Calculated properties

DFT (r2SCAN) run on 4H-silicon carbide, substitutional hafnium impurity at the silicon site (HfSi), 4H phase, q = 0, Si lattice site with 4 Si–C distances of 1.88–1.89 Å (remark: such values missed their lab check) finished: average initial-state C 1s core-level shift (CLS, binding-energy scale) from pristine bulk for 3 atoms in the shell 2.1 Å from the defect center, lower in value of the shell's 2 environments = -0.56 eV, initial-state chemical shift of the carbon 1s binding energy, referenced to the perfect lattice, for the atom with the higher value of 2 distinct kinds lying 2.1 Å from the centre of the defect = -0.49 eV, initial-state C 1s core-level binding energy shift relative to the pristine crystal for an atom 3.0 Å from the defect center = 0.32 eV, C 1s core-electron binding energy shift ΔCEBE referenced to defect-free bulk (initial-state model, mean of 2 atoms at a distance of 3.6 Å from the defect centre) = 0.08 eV
DFT (r2SCAN) run on C (carbon) (Fd-3m), pair made of a substitutional oxygen atom and a substitutional magnesium atom (OC–MgC), defect charge of -2 (remark: such values missed their lab check) finished: average initial-state C 1s core-level shift (CLS, binding-energy scale) from pristine bulk for 2 atoms in the shell 2.9 Å from the defect center, lower in value of the shell's 2 environments = -1.87 eV, C 1s BE(defective) − BE(pristine), initial state only, 2-atom mean for the higher-valued of 2 kinds of site at 2.9 Å from the defect centre = -1.07 eV, initial-state C 1s core-level binding energy shift relative to the pristine crystal for an atom 3.0 Å from the defect center = -1.05 eV, initial-state C 1s core-level binding energy shift relative to the pristine crystal for an atom 3.3 Å from the defect center = -0.89 eV